Compound; Symmetry; Case; Theory; Remark; Result; observed
monoclinic HfZr4N4; #12; -; r2SCAN+rVV10; -; "density 8.35 g/cm3; energy above the convex hull of competing phases 28 meV/atom; atomization energy per atom 7.35 eV/atom; DOS(EF) 0.40 per eV per atom"; -
rhombohedral RuRh36Sn23; #146; -; DFT (r2SCAN); -; calculated energy band gap 0.00 eV; -
orthorhombic Gd2TiO5; -; interstitial Na atom (Na_{i}); DFT (r2SCAN); may include the filling of a band; "binding energy Eb of one inserted Na atom -0.89 eV; insertion voltage for a single Na atom -0.89 V"; -
celestite (strontium sulphate); -; -; DFT (r2SCAN); -; "density 3.96 g/cm3; atomization energy per atom 5.11 eV/atom"; density = 4 g/cm³ (celestite, specific gravity, rounded)
orthorhombic ScNiZn; #63; -; r2SCAN, Reuss's bound at 300 K; -; bulk modulus in the Reuss approximation at room temperature from the r2SCAN meta-GGA 109.1 GPa; -
tetragonal NaInTe2; #122; -; DFT (r2SCAN); -; net magnetic moment μ 0.00 μB/atom; -
tetragonal CePd2Si2; #139; (103) surface; RPBE; -; "RPBE-calculated hydrogen adsorption energy ΔE_H* -0.30 eV; RPBE-calculated sulfur adsorption energy ΔE_S* -2.134 eV; hydrogen adsorption energy minus sulfur adsorption energy calculated with the RPBE functional 1.84 eV"; -
CdGa2Se2S2; C2; (10-1) surface; r2SCAN+rVV10; -; specific surface energy 0.68 J/m²; -
cubic Cd4TeSe3; #215; -; an optimally tuned hybrid (PBE-based, with a spin-orbit correction); -; calculated direct–fundamental bandgap difference (optimally tuned hybrid functional) 0.00 eV; -
triclinic Ag4Ta7(AsF6)F42; #1; -; r2SCAN+D4; the magnetic order is undecided; net magnetic moment μ 0.07 μB/atom; -
Pd6CuTe; Fm-3m; (111) surface; DFT (r2SCAN); -; specific surface energy 1.10 J/m²; -
hexagonal HfBe5; #191; (11-21) surface; DFT (r2SCAN); -; specific surface energy 2.69 J/m²; -